Simulation summary

ωB97X-D3(BJ) gives the gas-phase reaction WF6 + Si(NH2)4 → W(NH2)F5 + SiF(NH2)3 (second reactant: a molecular model of an amino group; surface modeled: silicon nitride) a change in entropy from reactants to products at 298 K and 1 bar of 36.6 J/(mol K) and a ΔZPVE from reactants to products of -0.9 kJ mol⁻¹. HSE06-D3//r2SCAN+rVV10 predicts that acetylacetone (enol) adsorbed on hydroxylated monoclinic ZrO2(-111), with 4.5 bridging OH per nm² (coverage 0.75 per nm², reacted: split into C5H7O2 (on Zr) and H (on O), 1 O-H bond opened) (remark: not checked against measurements; other products may be lower) has a reactive adsorption energy from the gas (negative if exothermic) of -1.81 eV. transition-state theory on RPBE//r2SCAN+rVV10 gives the reaction Cl* + H* → HCl(g) (recombinative desorption) at a threefold atom at the trench's edge and the dimer atom that it bears (Ga-Cl and As-H) on otherwise clean (001) surface of GaAs in the β2(2×4) structure (lateral cell area of 2.55 nm²) (remark: r2SCAN+rVV10 missed its lab check on barriers; the products lie above the transition state) a common logarithm of the reaction rate constant over the barrier (s⁻¹) at T = 400 °C of 5.3, a common logarithm of the reaction rate constant over the barrier (s⁻¹) at T = 550 °C of 6.7 and a common logarithm of the reaction rate constant over the barrier (s⁻¹) at T = 700 °C of 7.7. r2SCAN+rVV10 predicts that benzene adsorbed on Si(100)-(2×1), with one OH and one H on each dimer, and every OH on the same side of the row (not dissociated, surface concentration 0.85E14 cm-2) has a shortest non-bonded adsorbate C to surface H distance of 2.26 Å. rev-vdW-DF2 gives an ordered monolayer of the thiol C10H5F17S (R-SH → RS* + H*, R = 1H,1H,2H,2H-perfluorodecyl, H* on a surface anion) on pristine α-Al<sub>2</sub>O<sub>3</sub>(0001) (3.41 molecules/nm², 2 per cell) (remark: this kind of calculation missed its lab check; such changes were mostly too negative) a work function change upon coating (vacuum level shift, no band bending) of 0.90 eV. RPBE//rev-vdW-DF2 predicts that the reaction SiCl2I2* → SiClI2* + Cl* on Ru/Si-terminated CsCl-type RuSi(110) (remark: not checked against measurements) has a ΔE<sub>r</sub> (each adsorbed species calculated separately) of -0.91 eV. RPBE predicts that osmium-on-aluminum-site plus aluminum monovacancy pair in AlOs [Pm-3m, #221] (remark: not checked against measurements; its lowest form is Os vacancy plus 2 × Os on Al's site; uses lower magnetic states in which it wasn't relaxed) has an E<sub>bind</sub> (Os vacancy and 2 × Os on Al's site, positive if bound) of 1.35 eV. optB88-vdW//r2SCAN+rVV10 gives tetrakis(dimethylamido)hafnium adsorbed on a full inhibitor layer of butanethiol (bound by BuSH → C4H9S* + ½ H2; 5.4 per nm²), less one molecule per cell, on bare Pt(111) (1.67 nm² cell) (remark: not checked against measurements) a molecular adsorption energy (negative if bound) of -1.17 eV. ωB97M(2)//PBE0-D3(BJ) predicts that the gas-phase reaction Zr(NMe2)3(OiPr) → ZrH(NMe2)3 + Me2CO (remark: not checked against measurements) has a ΔrH(298 K) of 219.0 kJ mol⁻¹. HSE06 + Boltzmann transport with a constant mean free path gives ReSi [P2<sub>1</sub>3, #198] (crystal structure from r2SCAN) (remark: the same calculation in r2SCAN missed its lab check; the mean Hall coefficient's sign depends on the scattering that is assumed) an ordinary R<sub>H</sub> at 295 K (low-field limit, negative if electron-like) of 0.273 ×10⁻¹⁰ m³/C. HSE06 + transition-state theory with a kT/h prefactor gives a vacant oxygen site near the boundary between (11-20)-oriented ZnO and its amorphous Al<sub>2</sub>O<sub>3</sub> overlayer (2.1 Å into the amorphous Al2O3 from interface 1, total charge +1, reaction: H in the O vacancy → the vacancy + H on a nearby anion) (remark: one path at one site in one model; an end point may not be fully relaxed; not checked against measurements) an order of magnitude, log10(k/s⁻¹), of the forward rate with zero-point vibrational energy correction at 125 °C of -19.9 and an order of magnitude, log10(k/s⁻¹), of the forward rate with zero-point vibrational energy correction at 400 °C of -6.3. transition-state theory on rev-vdW-DF2//r2SCAN+rVV10 predicts that the reaction HfCl4 → HfCl3* + Cl* at a full inhibitor layer of hexanethiol (bound by HexSH → C6H13S* + ½ H2; 6.1 per nm²), less one molecule per cell, on clean (110) surface of tungsten (1.48 nm² slab cell, gas phase at 10 Pa) (remark: not checked against measurements; from a constrained structure, not a true saddle; the inhibitors move aside, over an unknown barrier; the reference layer relaxed to a lower form; the top may be a constrained point on the way into the layer; with estimated vibrations) has an Arrhenius activation energy of the surface reaction starting from the adsorbed state at 250 °C of 1.76 eV, a base-10 logarithm of the unimolecular rate constant from the adsorbed state in s⁻¹ at 250 °C of -4.8, a log10(k<sub>rev</sub>/s⁻¹) at 250 °C of -4.3 and a log10 of the fraction of impinging molecules that react at 250 °C of -18.2. r2SCAN+rVV10 on rev-vdW-DF2 geometries gives an ordered monolayer of the carboxylic acid C9H18O2 (R-COOH → RCOO* + H*, R = octyl, H* on a surface anion) on clean (001) surface of monoclinic WO<sub>3</sub> (3.69 molecules/nm², 2 per cell) (remark: not checked against measurements; protons moved, so the layer isn't quite the equation's product) a grafting energy per molecule from the vapour onto the ungrafted surface (favourable when negative) of -1.97 eV. RPBE predicts that the jump of one matrix molybdenum atom into an adjacent vacant molybdenum site in Mo<sub>5</sub>Si<sub>3</sub> [I4/mcm, #140] (migration between symmetry-equivalent Mo sites at Wyckoff position 16k, jump length 2.86 Å, vector (0, 0.15, -0.5) in lattice coordinates) (remark: not checked against measurements) has an energy barrier E<sub>b</sub> of 2.69 eV. r2SCAN meta-GGA predicts that F on O's site in amorphous In-Ga-Zn oxide (In:Ga:Zn = 3:2:1) (charge +1, as a fluoride ion, with F bonded to In at 2.13 Å, In at 2.21 Å) (remark: a learned potential made the glass) has a highest local vibrational mode frequency of the defect (harmonic, frozen host) of 402 cm⁻¹ and a Bader effective charge of that F of -0.80 e. ωB97M-V//ωB97X-D3(BJ) predicts that the gas-phase dissociation InMe(OSiH3)⁻ → In(OSiH3) + CH3⁻ (remark: not checked against measurements) has an energy change on dissociation at 0 K of 2.55 eV. detailed balance with unit sticking on r2SCAN+rVV10//rev-vdW-DF2 predicts that cyclo[C(CH<sub>2</sub>CH<sub>3</sub>)(SiH<sub>3</sub>)CHCHCHCH] adsorbed on the Ni-terminated (100) surface of δ-Ni<sub>2</sub>Si (lattice axes b < a < c) (remark: the same calculation in rev-vdW-DF2 missed its lab check on binding energies) has a log10 of the rate constant for desorption in s⁻¹ at 200 °C of -17.3, a log10 of the rate constant for desorption in s⁻¹ at 300 °C of -10.8 and a log10 of the rate constant for desorption in s⁻¹ at 400 °C of -6.3. RPBE gives an isolated Pt adatom on Ir(111) (remark: the same calculation in r2SCAN+rVV10 missed its lab check on barriers) a surface migration energy by the hopping mechanism, easiest direction of 0.247 eV. LAK predicts that Ni<sub>2</sub>LiSi [Fm-3m, #225] (remark: not checked against measurements) has a ρλ at constant λ of 6.37 ×10⁻¹⁶ Ω m². transition-state theory on optB88-vdW//r2SCAN+rVV10 predicts that the reaction Ru(tmm)(CO)3 → Ru(tmm)(CO)2* + CO* (Ru(tmm)(CO)3 = tricarbonyl(trimethylenemethane)ruthenium) at a full inhibitor layer of acetic acid (bound by AcOH → C2H3O2* + ½ H2; 5.6 per nm²), less one molecule per cell, on clean TiN(100) surface (1.78 nm² slab cell, gas phase at 10 Pa) (remark: not checked against measurements; no saddle was found; the product can fall back, so it assumes a further step that takes 1 s; the products lie above the transition state; with estimated vibrations) has a log10 of the site-normalized net reaction rate in s⁻¹ at 150 °C, with competing channels neglected of -11.1, a log10 of the site-normalized net reaction rate in s⁻¹ at 250 °C, with competing channels neglected of -11.3 and a log10 of the site-normalized net reaction rate in s⁻¹ at 350 °C, with competing channels neglected of -11.6. HSE06 ΔSCF on r2SCAN+rVV10 geometries predicts that an O atom (bonded to C and Si) of intact adsorbed Si(nPr)(OMe)3 on amorphous SiO<sub>2</sub> after drying, with 1.4 free OH/nm² and exposed, strained Si centers (adsorbed at a surface density of 0.69 × 10¹⁴ per cm²) (remark: its lab check passed, but had no case like this; one small patch, and a learned potential made the glass; the surface is metastable, as it has a lower form) has an O 1s core ionization energy (relative to the vacuum level of the surface with no adsorbate, calibrated using one experimental peak) of 538.44 eV and an O 1s binding energy shift relative to the substrate peak of 0.28 eV. HSE06-D3//r2SCAN+rVV10 predicts that atomic H adsorbed on amorphous Ta2O5 with 4.7 OH per nm² (coverage 0.79 per nm²) (remark: not checked against measurements; one small patch, and a learned potential made the glass; the surface is metastable, as it has a lower form) has an adsorption energy, negative when adsorption is favourable of -1.66 eV and an energy of adsorption from half an isolated H<sub>2</sub> molecule of 0.61 eV. rev-vdW-DF2 gives the conversion of adsorbed WCl<sub>6</sub> and adsorbed SiCl<sub>3</sub> into adsorbed WCl<sub>5</sub> and adsorbed SiCl<sub>4</sub> on Si-terminated tetragonal WSi<sub>2</sub>(112) (remark: this method missed its lab check; a lower path, on which other bonds change too, may exist; a much lower path may exist; DFT didn't follow the whole path; further bonds break past the saddle) a barrier height from the separately adsorbed reactants of 2.23 eV. DFT-LDA gives wurtzite GaN with Mg on 8.33% of the cation sites and Ti on 8.33% of the cation sites (stress-free, one quasi-random Ga40Mg4Ti4N48 cell, uniform polarization reversal through the layered hexagonal structure) (remark: the same calculation in r2SCAN+rVV10 missed its lab check; real films switch at far lower fields) an intrinsic coercive field from the maximum slope of the switching path, forward of 32.3 MV/cm and an intrinsic coercive field from the maximum slope of the switching path, backward of 31.0 MV/cm. r2SCAN+rVV10 predicts that single Cr atom on freestanding monolayer h-BN with a tetravacancy (one B and its three nearest neighbours missing) (remark: not checked against measurements; the atom falls into the opening, which then holds it; leaving the opening costs more) has a ΔE‡ for passage through the sheet, relative to the landing site of 0.00 eV. rev-vdW-DF2 gives EtCOOH adsorbed on bare RuAl(110) (coverage 1.00 per nm², intact) a shortest C_ads–Ru_surf bond distance of 2.08 Å. LAK on r2SCAN geometries gives an In atom (bonded to 6 O at 2.04 to 2.38 Å) in a-InGaO (In:Ga = 1:1) (pristine, quenched model 3) (remark: such values missed their lab check, which had only other elements; a learned potential made the glass) a ¹¹⁵In nuclear quadrupole coupling constant (C_Q) of 258 MHz. r2SCAN+rVV10 predicts that perovskite-structured LaScO<sub>3</sub> ((111)-oriented film under -2% biaxial strain, space group P21/c) (remark: not checked against measurements) has an energy cost of straining the stress-free cell of 44.0 meV per formula unit and an average in-plane stress σ<sub>avg</sub> (> 0 for tension) of -6.0 GPa. r2SCAN meta-GGA gives the 13 O atoms (those within 4 Å of the defect) at an O vacancy (charge 0; the missing O was bonded to 1 Ga and 2 Zn; nearest metals Ga at 1.6 Å, Zn at 1.7 Å, Zn at 1.7 Å, Zn at 3.0 Å and Zn at 3.2 Å) in amorphous In-Ga-Zn oxide (In:Ga:Zn = 5:1:3) (remark: not checked against measurements; a learned potential made the glass) a mean initial-state ΔE<sub>B</sub>(O 1s) relative to the same atoms with no defect of -0.02 eV. HSE06 hybrid DFT predicts that an aluminum interstitial in rhombohedral TiBaO<sub>3</sub> (remark: a lower state may be missing; this method missed its lab check on levels) has an emission FWHM at 300 K for hole capture in charge state +2 of 0.74 eV. r2SCAN+rVV10 predicts that the reaction F* + H* → HF(g) (recombinative desorption) at an atom of a step's edge and a top atom bonded to it (C-F and Si-H) on H-covered 4H-SiC(0001) with bilayer steps, apart from the reacting sites (lateral cell area of 2.62 nm²) (remark: this method missed its lab check on barriers) has an activation energy E<sub>a</sub> of 3.23 eV and a reverse activation barrier measured from the adsorbed final state of 2.40 eV. RPBE predicts that a single Cu adatom on Cu(110) with 1.5% in-plane biaxial compression (remark: the same calculation in r2SCAN+rVV10 missed its lab check on metal adatoms) has an atomic adsorption energy with respect to the isolated atom (negative means binding) of -2.742 eV.